Computed values

HfPtS3Se, substitutional phosphorus impurity at the selenium site (PSe) in a sheet, 25% P doping by GGA-PBEsol -> calculated widest gap near the Fermi level 0.457 eV, calculated gap between filled and empty levels 0.457 eV
MgO4SnZn (Cm, #8), substitutional sulfur impurity at the oxygen site (SO) (site 5 of 6), site fraction 1/16 by TASK (remark: doubtful) -> calculated widest gap near the Fermi level 1.062 eV
Ge4HfN8Si (R3m, #160), substitutional phosphorus impurity at the nitrogen site (PN) (next to 1 Si), site fraction 1/32 by HISS -> calculated widest gap near the Fermi level 1.962 eV, calculated gap between filled and empty levels 1.962 eV
α-Li2O, substitutional mercury impurity at the lithium site (HgLi), site fraction 1/32 by r²SCAN -> calculated widest gap near the Fermi level 2.258 eV, calculated gap between filled and empty levels 0.683 eV; vs experiment: undoped Li2O (Fm-3m): band gap 8.0 eV (single crystal)